Calculated properties

- wurtzite AlN with Yb on 8.33% of the cation sites, stress-free, one quasi-random Al44Yb4N48 cell, lowest unconstrained path found for polarization reversal in 48 formula units: r²SCAN+rVV10 (remark: not checked against measurements) polarisation switching barrier 75.5 meV per formula unit